compound & symmetry & case & method & remark & result \\
\hline
Sr$_{2}$Pd$_{4}$GeBi$_{3}$ & No. 115 & neutral antisite Pd on the Bi sublattice (4-fold site), supercell of 30 atoms & r²SCAN & - & average outward displacement of the defect's nearest neighbors -0.080 angstrom; max. displacement of host atoms 0.147 angstrom \\
Ba3Y4O9 & R3 & - & mBEEF & doubtful: it includes the strain energy of another functional's geometry & formation enthalpy -3.5 eV atom⁻¹ \\
WSeS (tungsten sulfoselenide) & No. 187 & substitutional Cl impurity at the S site, substitution level 1/8 & r²SCAN+rVV10 & - & substitution energy 1.6 eV \\
Hf$_{3}$Pd$_{3}$Zn$_{2}$ & No. 193 & substitutional In impurity at the Pd site, substitution level 1/12 & GGA-PBEsol & - & mean density of states in a window of roughly ±0.4 eV centred on E$_{F}$ 0.578 states/eV per atom \\
CdAlSbSe(11-20) surface & No. 160 & 19.5 Å thick layer & HSE12s & - & computed band gap 1.6 eV \\
LaCu$_{3}$ & No. 194 & - & r²SCAN & - & calculated density 7.280 g/cm3; avg. NN distance r$_{NN}$ 2.616 angstrom; a 6.375 angstrom; cell parameter along the c axis 4.272 angstrom; avg. distance from Cu to its 12 NNs 2.908 angstrom \\
La4CoTe2 & I4/mmm & - & GGA-PBEsol & - & formation enthalpy -0.9 eV atom⁻¹ \\
Ni$_{3}$Cu$_{5}$In$_{4}$ & No. 164 & - & r²SCAN & - & formation enthalpy 0.0 eV atom⁻¹ \\